Sn2TiO4 in P4_2/mbc, point defect Mo_Sn, site fraction 1/8 | PBEsol (remark: doubtful) | energy of substitution: 2.77 eV